DFT results

Compound	Space group	System	Method	Remark	Result
the gas-phase dissociation SeEtCl⁺ → SeCl + C2H5⁺	-	-	ωB97M-V//ωB97X-D3(BJ)	not checked against measurements	0 K dissociation energy 1.93 eV
SiC on Si-terminated CoSi₂(111)	-	-	r²SCAN+rVV10//rev-vdW-DF2	the same calculation in rev-vdW-DF2 missed its lab check	formation energy taking CH₄(g), SiH₄(g) and H₂(g) as reference states 2.14 eV
gaseous Mg(SH)2	-	name: bis(sulfanyl)magnesium	binary-encounter-Bethe (BEB) theory on Hartree-Fock orbitals with an ωB97M-V threshold	not checked against measurements	Maxwellian-averaged ionization rate coefficient at an electron temperature of 2 eV 5.6e-16 m³/s; Maxwellian-averaged ionization rate coefficient at an electron temperature of 3 eV 4.1e-15 m³/s; Maxwellian-averaged ionization rate coefficient at an electron temperature of 5 eV 2.3e-14 m³/s; Maxwellian-averaged ionization rate coefficient at an electron temperature of 10 eV 9.9e-14 m³/s
4H-SiC	P6₃mc, #186	vanadium on the C site, 4H structure, vanadium relaxes away from the quasi-cubic carbon site to resemble an interstitial next to a vacancy, net charge +3, 1 × 10^20 defects/cm^3, ignoring scattering by free carriers, mean over all directions	r²SCAN + T-matrix and Boltzmann transport	this method missed its lab check on dopants that give free carriers	phonon thermal conductivity at room temperature with the defect's mass mismatch but unchanged force constants 252 W/(m·K)
polar Pca2_1 HfO₂(001) slab between the (110) faces of two molybdenum electrodes shorted together	-	8 cation monolayers, bcc molybdenum epitaxially strained to the film, atomically sharp interfaces, single domain, P measured from cubic fluorite	PBEsol on r²SCAN+rVV10 geometries	not checked against measurements	out-of-plane electric field in the film (negative when opposite to the polarization) 1.2 MV/cm
InGaZnO₄ (amorphous, low density, 5.53 g/cm³)	-	O atom (bonded to 2 In and 1 Ga; 2.50 Å from the defect) at interstitial H (charge +1; as a hydroxyl; nearest metals In at 2.6 Å, Zn at 2.7 Å, In at 2.8 Å, Ga at 3.0 Å and In at 3.1 Å)	LAK on r²SCAN geometries	such values missed their lab check; a learned potential made the glass	¹⁷O NMR quadrupolar coupling parameter C_Q 4.93 MHz
thermal ALD of ruthenium on Ru(101̄5) with bis(ethylcyclopentadienyl)ruthenium as the precursor and O₃ as the co-reactant	-	doses: 10 Pa for 2 s then 100 Pa for 10 s, with 5 s purges	a mean-field microkinetic model on optB88-vdW//rev-vdW-DF2 (worse than guessing on published processes)	this model missed its lab check; every site acts as a step edge in the model; the precursor already loosens a ligand as it lands; the model has no sink for the precursor's carbon, so any that stays limits growth; saturation is unsure, as dense layers rebuild the surface; no growth of Ru, with solid RuO2 favoured; that may be false, as this functional puts deposition too far uphill	net growth per cycle of ruthenium at a deposition temperature of 100 °C 0.00 atoms/nm²
Ce-substituted Pca2₁ Hf₀.₅Zr₀.₅O₂, 6.25% of cation sites	-	ε_biax = 0%, (001) film, one Hf₁₅Zr₁₅Ce₂O₆₄ SQS, monodomain, axes: 1 long, 3 along P (P = 0 in fluorite)	DFT (r2SCAN)	not checked against measurements	stiffness tensor element c11 356 GPa; stiffness tensor element c22 393 GPa; stiffness tensor element c33 387 GPa; stiffness tensor element c23 132 GPa; stiffness tensor element c13 108 GPa; stiffness tensor element c12 140 GPa